DFT results

[harmonic transition-state theory on optB88-vdW//rev-vdW-DF2] iodine transfer from adsorbed SiBr₂I₂ to the Si-terminated TiSi(210) surface (b < c < a setting) to form adsorbed SiBr₂I (remark: the same calculation in rev-vdW-DF2 missed its lab check on barriers; it probably has a faster way to split; no saddle, as the path falls straight to the products; further bonds break past the saddle): log₁₀(k_−1/s⁻¹), reverse step, per site with θ = 1 for each reacting adsorbate, T = 300 °C = 4.8, log10 of the fraction of gas-phase collisions with the surface that lead to reaction at 300 °C = 0.0